Calculated properties

compound & case & theory & remark & desorption energy of the etching product [eV] \\
\hline
6-fold site of α-AlF$_{3}$(01$\bar{1}$2) & reaction Al(acac)2* + F* → Al vacancy + AlF(acac)2(g) at a top Al atom (originally bonded to 6 F), surface unit cell of 1.92 nm² & RPBE//r2SCAN+rVV10 & not checked against measurements; a state may be metastable & 1.39 \\
(110) surface of CuCl & reaction Cu(CH3COO)* → Cu vacancy + Cu(CH3COO)(g) at a top Cu atom (originally bonded to 3 Cl), surface unit cell of 1.60 nm² & ωB97M-V//r2SCAN+rVV10 & not checked against measurements; the whole slab distorted, so it may not be the real surface & 2.80 \\
fluorinated monoclinic ZrO2(-111), with 18.0 F per nm² & reaction Zr(acac)4* → Zr vacancy + Zr(acac)4(g) at a top Zr atom (originally bonded to 6 F; already out on the surface, 6.4 Å from its lattice site), in a rebuilt form of the surface, 1.33 nm² cell & HSE06-D3(BJ)//r2SCAN+rVV10 & not checked against measurements; a state may be metastable; crowded by its periodic images; the surface has many rebuilt forms, and lower ones may exist; the surface is metastable, as it has a lower form & 3.89 \\